Computed values

| formula | symmetry | system | method | remark | result | experimental value |
|---|---|---|---|---|---|---|
| (110) rutile tin dioxide surface | - | - | r²SCAN | - | E_surf 1.4 J/m2 | - |
| terbium trihydride | P2_13, #198 | - | r²SCAN | - | ρ 7.57 g cm⁻³; energy relative to the most stable decomposition products 68 meV per atom | TbH3 (hexagonal, P-3c1): density = 6.81 g/cm³ |
| (101) KCuNiF6 surface | P4/nmm, #129 | - | r²SCAN+U | - | E_surf 0.5 J/m2 | - |
| (110) Cr3N2 surface | I4/mmm, #139 | - | r²SCAN+rVV10 | - | vacuum work function 3.7 eV | - |
| Mg3W2H18 | P-3, #147 | - | r²SCANh | - | calculated minimum direct energy gap 5.36 eV; ρ 4.12 g cm⁻³; energy relative to the most stable decomposition products -6 meV per atom | - |
| Be(NO3)2 | I-42d | - | r²SCAN+rVV10 | - | ρ 1.19 g cm⁻³; energy relative to the most stable decomposition products 15 meV per atom; cohesion energy 4.23 eV/atom | - |
| Ta2MoO7 | Cm, #8 | - | r²SCAN+U+rVV10 | the magnetic order is undecided | net spin moment 0.1 Bohr magnetons per atom | - |
| Au6AlP3 | C2, #5 | nonmagnetic calculation | r²SCAN+rVV10 | - | ρ 12.44 g cm⁻³; cohesion energy 3.86 eV/atom; total DOS at the Fermi energy 0.284 per eV per atom | - |